DFT results

[optB86b-vdW on r2SCAN geometries] hafnium nitride (HfN) (No. 225), vacancy-assisted Pt migration, on the Hf sublattice, in a pair with one Hf vacancy (remark: the same calculation in r2SCAN missed its lab check): activation energy for diffusion with a frozen-in vacancy concentration = 2.90 eV